Calculated properties

hybrid DFT (HSE06) gives the carbon–yttrium complex (CO–YZr) in baddeleyite (ZrO2) (charge 0, spin 1/2, on the O site with 3 Zr at a mean 2.09 Å, about C1 symmetry, nucleus: Zr with 7 O at 2.04 to 2.28 Å, 3.17 Å from the atom with the most spin) (remark: the isotropic part is numerically unsure by about 3 MHz; the isotropic part lacks core polarization) a principal ⁹¹Zr hyperfine value (smallest in size) of -13.8 MHz, a principal ⁹¹Zr hyperfine value (middle in size) of -14.5 MHz and a principal ⁹¹Zr hyperfine value (largest in size) of -20.2 MHz.